Within LDA, TiRuO4 in P21/c (+3% biaxial strain in the (010) plane) is found to have a density of states within about 0.4 eV of the Fermi energy of 0.680 states/eV per atom and a maximum atom-resolved spin moment of 0.000 μB.
Ta2Nb5N7 in C2/m was studied in PBEsol, where its density of states within about 0.4 eV of the Fermi energy equals 0.384 states/eV per atom.
rock-salt InN in Fm-3m, no. 225 was studied in PBEsol, where its density of states within about 0.4 eV of the Fermi energy equals 0.045 states/eV per atom.
Within rev-vdW-DF2, W2C in Pbcn is found to have a density of states within about 0.4 eV of the Fermi energy of 0.494 states/eV per atom.
Sb2PCl in P3m1, no. 156 (at 1.5 GPa) was studied in PBEsol (remark: doubtful), where its density of states within about 0.4 eV of the Fermi energy equals 0.339 states/eV per atom.
Within PBEsol, carrollite (Co2CuS4) (+1.6% biaxial strain parallel to (001)) is found to have a density of states within about 0.4 eV of the Fermi energy of 0.521 states/eV per atom.
HfZrV2Si2Ge2 in Pmm2 (-2.25% uniaxial strain along [001]) was studied in PBE, where its density of states within about 0.4 eV of the Fermi energy equals 0.774 states/eV per atom.
FeSb in P63/mmc, no. 194 was studied in PBEsol (remark: doubtful), where its density of states within about 0.4 eV of the Fermi energy equals 1.292 states/eV per atom.